TiCa₂Se₄ [No. 8]; r2SCAN meta-GGA; atomic volume: 26 Å3/atom